Q: What does r2SCAN give for KTaS5 (P21/c)?
A: The electron mass (at 5° from [10−1]) is 2.1 m_e, the electron mass (along b) is 2.6 m_e and the electron mass (at 4° from [101]) is 3.1 m_e.

Task: estimate the r2SCAN result for Ti2Sn3O10 (Cmm2).
Answer: electron mass (along a) 1.6 m_e, electron mass (along b) 1.8 m_e and electron mass (along c) 3.5 m_e

Task: estimate the r2SCAN+rVV10 result for SiPI (Pca21).
Answer: electron mass (along c) 0.38 m_e, electron mass (along a) 1.2 m_e and electron mass (along b) 1.8 m_e

Task: estimate the r2SCAN+U result for MgMnO3 ilmenite.
Answer: electron mass (in the ab plane) 4.4 m_e and electron mass (along c) 4.3 m_e

Task: estimate the r2SCAN+rVV10 result for AuPSSe2Tl (#12).
Answer: electron mass (along b) 0.21 m_e, electron mass (at 11° from the normal to the ab plane) 0.40 m_e and electron mass (at 11° from a) 0.50 m_e

Q: What does r2SCAN+rVV10 give for CaGeTe2 (#6)?
A: The electron mass (along b) is 0.16 m_e, the electron mass (at 24° from a) is 0.39 m_e and the electron mass (at 10° from [101]) is 0.73 m_e.

Task: estimate the r2SCAN+rVV10 result for C17H13BrN4O2S (#2).
Answer: electron mass (at 8° from the normal to the bc plane) 4.5 m_e and electron mass (at 5° from b) 20 m_e

Q: What does r2SCAN+rVV10 give for C12H16Br2O2 (#2)?
A: The electron mass (at 14° from b) is 6.6 m_e, the electron mass (at 14° from the normal to the ab plane) is 10 m_e and the electron mass (at 5° from the normal to the bc plane) is 32 m_e.

Q: What does r2SCAN give for AgAlO4Zn2 (#121)?
A: The electron mass (in the ab plane) is 0.29 m_e and the electron mass (along c) is 0.27 m_e.

Task: estimate the r2SCAN+rVV10 result for BiSb3Te3S3 (Cm).
Answer: electron mass (along b) 0.15 m_e, electron mass (at 2° from c) 0.19 m_e and electron mass (at 2° from the normal to the bc plane) 0.58 m_e

Task: estimate the r2SCAN result for As4Ca3Cu2Zn2 (#164).
Answer: electron mass (in the ab plane) 0.13 m_e and electron mass (along c) 5.8 m_e

Q: What does r2SCAN+U give for Mn2O11P3 (#2)?
A: The electron mass (at 10° from [1−1−1]) is 1.6 m_e, the electron mass (at 14° from a) is 3.4 m_e and the electron mass (at 19° from [01−1]) is 11 m_e.

Task: estimate the r2SCAN+rVV10 result for CmSCl (#14).
Answer: electron mass (along c) 3.7 m_e, electron mass (normal to the bc plane) 10 m_e and electron mass (along b) 13 m_e

Task: estimate the r2SCAN result for Hg2Pt3O8 (R-3m).
Answer: electron mass (in the ab plane) 0.40 m_e and electron mass (along c) 0.45 m_e

Q: What does r2SCAN give for LiCdBO3 (P-6)?
A: The electron mass (in the ab plane) is 0.55 m_e and the electron mass (along c) is 0.42 m_e.

Q: What does r2SCAN+U give for K2O7SrU2 (#139)?
A: The electron mass (in the ab plane) is 3.1 m_e.

Task: estimate the r2SCAN+U result for Ni3O8Pa2 (#12).
Answer: electron mass (along b) 6.4 m_e, electron mass (at 16° from the normal to the bc plane) 7.4 m_e and electron mass (at 16° from c) 31 m_e

Task: estimate the r2SCAN result for CaO12P4Tl2 (#82).
Answer: electron mass (in the ab plane) 2.5 m_e and electron mass (along c) 0.69 m_e

Task: estimate the r2SCAN+rVV10 result for Ce4O4Br3Cl (Amm2).
Answer: electron mass (along a) 1.5 m_e, electron mass (along b) 1.6 m_e and electron mass (along c) 4.3 m_e

Q: What does r2SCAN give for AgH2PS4 (#1)?
A: The electron mass (at 18° from [1−11]) is 0.92 m_e, the electron mass (at 21° from [1−1−1]) is 2.2 m_e and the electron mass (at 15° from [110]) is 7.4 m_e.

Q: What does r2SCAN+U give for As2HfMnO8 (#119)?
A: The electron mass (in the ab plane) is 0.47 m_e and the electron mass (along c) is 0.40 m_e.

Task: estimate the r2SCAN result for K3Cd2PdF9 (P-3m1).
Answer: electron mass (in the ab plane) 2.2 m_e and electron mass (along c) 3.8 m_e

Q: What does r2SCAN+rVV10 give for C17H8Br2F4O2 (#2)?
A: The electron mass (along a) is 1.7 m_e and the electron mass (at 4° from the normal to the ac plane) is 8.1 m_e.

Task: estimate the r2SCAN+rVV10 result for F2O2Sn3 (#62).
Answer: electron mass (along b) 0.99 m_e, electron mass (along c) 1.3 m_e and electron mass (along a) 2.0 m_e